Calculated properties

HSE06 run on zinc metasilicate (ZnSiO₃) in R3m, (112̄0) facet, 11.0 Å thick finished: theoretical minimum direct energy gap = 4.748 eV
HSE06 run on Pb₂Cd₂SnSe₅ in R3̄m finished: theoretical minimum direct energy gap = 0.936 eV
HSE06+D3 run on Sb2S3 in P21/c, sheet, 1 layer finished: theoretical minimum direct energy gap = 2.999 eV [measured: bulk Sb2S3 (Pnma): smallest direct gap 1.72 eV (single crystal, direct, optical absorption)]
HSE06 run on InGa2AlO6 in C2/c, (100) surface, 9.3 Å film finished: theoretical minimum direct energy gap = 4.236 eV
GW (G0W0@r²SCAN) run on CaGa₂SiN₄ in I4̄2m finished: theoretical minimum direct energy gap = 3.628 eV
HSEsol+SOC run on Cs2GeF2Cl4 in I4/mmm, (100) surface, 7.0 Å film finished: theoretical minimum direct energy gap = 4.949 eV
HISS run on BeAg₂SnS₄ in I4̄, (100) facet, 14.1 Å thick finished: theoretical minimum direct energy gap = 2.937 eV
GLLB-SC run on Tl₂ZnF₄ in I4/mmm finished: theoretical minimum direct energy gap = 6.535 eV
HSE06 run on ordered Hf₀.₅Zr₀.₅O₂ in I4₁/amd finished: theoretical minimum direct energy gap = 5.191 eV
HSE06 run on SrHOBr in C2/m, (010) facet, 4.2 Å thick finished: theoretical minimum direct energy gap = 5.630 eV
HSE06+D3 run on AsSeCl in P21/m, sheet, 2 layers finished: theoretical minimum direct energy gap = 1.758 eV
mBEEF run on NaAlPo₂ in I4/mcm finished: theoretical minimum direct energy gap = 1.122 eV